compound; symmetry; system; expt.; method; remark; result
TiZrCoSi2; No. 22; -; -; PBEsol; doubtful: it relaxed to a cell whose proportions differ from the given one's by over 8%; calculated bandgap energy 0.00 eV
ScTi4Ir5(110); No. 123; thickness t = 8.3 Å; -; SevenNet-l3i5 (machine-learned potential); -; specific surface energy 1.49 J/m^2
YGaI4; C2/m; neutral I vacancy (next to 2 Ga and 1 Y), 36-atom cell, from the pure elements; -; N12; doubtful: it includes the strain energy of another functional's geometry; formation enthalpy 2.33 eV
Cd3Zn2S3Se2; No. 44; neutral Cd vacancy (V_{Cd}) (next to 2 S and 2 Se), 30-atom cell, chemical potentials of the pure elements; -; SG4; doubtful: it includes the strain energy of another functional's geometry; formation enthalpy 2.98 eV
HfVO4(010); No. 13; thickness t = 5.1 Å; -; LDA+SOC; -; "near-Fermi-level density of states (DOS, window half-width ≈ 0.2 eV) 0.396 states/eV per atom; max. atomic spin moment ms 0.879 μ_B; largest orbital moment magnitude on any atom 0.062 μ_B"
Zr2VPt; No. 123; neutral Pt vacancy (Vac_{Pt}), 32-atom cell, chemical potentials of the pure elements; -; r2SCAN+rVV10; doubtful: the cells may be in different spin or electronic states, so their differences needn't come from the stated change; formation enthalpy 0.92 eV
SnGeSi2O8; No. 81; neutral Ge-on-Si antisite defect (Ge_{Si}), simulation box of 24 atoms; -; HISS; -; "calculated widest DOS gap near the Fermi level EF 6.567 eV; calculated energy gap between occupied and unoccupied states 6.567 eV"
Cs2CaClI3(100); No. 71; thickness t = 10.7 Å; -; PBEsol; -; electron affinity 1.66 eV
Ta4Al3; No. 191; Hf-on-Ta substitution (Hf_{Ta}) (8-fold site), on 1 of 16 sublattice sites; -; r2SCAN; -; "cell parameter a 5.128 angstrom; lattice parameter c 5.127 angstrom; average distance from the impurity site to the 8 nearest atoms 2.835 angstrom; relative change in volume per atom 0.776 %"
ZrSnS2Se2; No. 31; 2D sheet, 3-layer slab; -; MS-B86bl; -; ionisation energy 6.14 eV
ilmenite-type magnesium titanate; -; Mn-on-Ti substitution (Mn_{Ti}), on 1 of 14 sublattice sites; undoped MgTiO3 (geikielite, R-3): band gap = 3.7 eV; HSE06; -; "calculated widest DOS gap near the Fermi level EF 4.366 eV; calculated energy gap between occupied and unoccupied states 4.366 eV; total magnetic moment per cell 3 μ_B; max. atomic spin moment ms 2.740 μ_B"
Ta3Mo; Pmma; (100) surface, 4.6 Å film; -; vdW-DF-cx; -; near-Fermi-level density of states (DOS, window half-width ≈ 0.2 eV) 1.281 states/eV per atom
La4SbAs2Te; No. 10; Br-on-Te substitution (Br_{Te}), on 1 of 4 sublattice sites; -; r2SCAN+D4+SOC; doubtful: it includes the strain energy of another functional's geometry; substitution energy -0.05 eV
2H-niobium disulfide; No. 194; Gd-on-Nb substitution (Gd_{Nb}), on 1 of 8 sublattice sites; -; MS-B86bl; -; "near-Fermi-level density of states (DOS, window half-width ≈ 0.4 eV) 0.454 states/eV per atom; spin polarization around the Fermi energy 11.36 %; max. atomic spin moment ms 6.835 μ_B"
MgYAu2; P4/mmm; -; -; PBEsol; -; softest optical mode frequency at q = 0 (negative if unstable) 63.51 1/cm
TlFeBr4(001); No. 52; thickness t = 5.1 Å; -; PBEsol; not the ground state; ionisation energy 6.49 eV